DFT results

The reaction O-Al(iBu)2* + H → O-Al(iBu)* + isobutane (ligand's removal by a hydrogen atom; following O-H* + Al(iBu)3 → O-Al(iBu)2* + isobutane; the grafted Al is bonded to one O and one OH of the surface) on hydroxylated α-cristobalite SiO<sub>2</sub>(101) (single silanols, 4.9 OH/nm²) (cell area 1.63 nm²) was studied in RPBE//r2SCAN+rVV10 (remark: not checked against measurements; a lower path may exist), where its forward barrier from the adsorbed state equals 0.52 eV, its saddle-point energy relative to the reactant asymptote equals 0.60 eV, its activation barrier for the reverse reaction, starting from the adsorbed products equals 1.98 eV and its overall barrier for reaction and desorption, taken as the largest uphill energy difference from any earlier to any later state equals 0.60 eV.